DFT results

the reactant complex of the gas-phase ligand exchange IrH(CO)4 + AlCl3 → IrCl(CO)4 + AlHCl2, singlet
functional: r2SCAN-D4//ωB97X-D3(BJ)
remark: not checked against measurements
enthalpy change from the free reactants at 298 K: -54.2 kJ mol⁻¹